Simulation summary

HSE06 gives RbUO3I (space group No. 11) a calculated band gap of 2.64 eV.
r2SCAN predicts that Mg2PdCu (space group No. 123) has a Pd 4d PDOS at E_F (states/eV/Pd atom) of 0.16 and a Cu 3d PDOS at E_F (states/eV/Cu atom) of 0.061.